{"formula": "near-interface oxygen vacancy in a-HfO2/a-Al2O3", "case": "layer: amorphous Al2O3, distance from interface 2: 0.5 Å, bonded atoms: 2 Al + 1 Hf", "xc": "HISS", "remark": "one site in one model; the glass itself may hold the carrier; the same calculation in HSE06 missed its lab check", "ε(0/-2) − E_VBM, a-HfO2 [eV]": 5.70}
{"formula": "interstitial-type H defect near the boundary of non-crystalline HfO2 on non-crystalline SiO2", "case": "site in a-SiO2 at 4.0 Å from interface no. 2, bound to 1 O in the +1 state and to 1 Si in the -1 state", "xc": "HSE06 hybrid DFT", "remark": "one site in one model; includes a wider rearrangement of the stack; its depth differs with its charge; this method missed its lab check", "ε(+1/-1) − E_VBM, a-HfO2 [eV]": 3.86, "thermodynamic transition level (+1/-1), energy below the conduction band minimum of amorphous HfO2 [eV]": 1.69, "ε(+1/-1) − E_VBM, a-SiO2 [eV]": 4.38, "thermodynamic transition level (+1/-1), energy below the conduction band minimum of amorphous SiO2 [eV]": 3.09}